First-principles data

formula & symmetry & functional & shear modulus [GPa] & Young's modulus [GPa] & Poisson ratio & density [g/cm³] & hydrostatic bulk modulus [GPa] & universal anisotropy index \\
\hline
Al$_5$Ti$_3$ & Pmmm, orthorhombic & DFT-r2SCAN & 87.1 & 210 & 0.20 & 3.65 & 118 & 0.26 \\
ScHfSi4 & Amm2 & DFT-r2SCAN & 91.1 & 215 & 0.18 & 5.64 & 106 & 0.68 \\
dichromium phosphide (Cr$_2$P) & P-62m, hexagonal & DFT-r2SCAN & 77.3 & 187 & 0.21 & 5.66 & 104 & 0.11 \\
SnAgNd & P6$_3$mc, hexagonal & DFT-r2SCAN & 42.8 & 107 & 0.26 & 8.09 & 71.7 & 0.19 \\
Ga$_3$ZnIr$_2$Ca$_2$ & Cm, monoclinic & DFT-r2SCAN & 27.2 & 70.7 & 0.30 & 7.96 & 56.1 & 2.0 \\
NiSc$_5$ & C2/m, monoclinic & DFT-r2SCAN & 36.1 & 91.0 & 0.26 & 3.60 & 63.1 & 0.32 \\
CaLaNi6Pt2B2 & P6/mmm & DFT-r2SCAN & 71.5 & 188 & 0.31 & 9.69 & 166 & 0.16 \\
Ga$_2$ZnCu$_6$ & C2/m, monoclinic & DFT-r2SCAN & 39.2 & 108 & 0.37 & 8.76 & 142 & 7.1 \\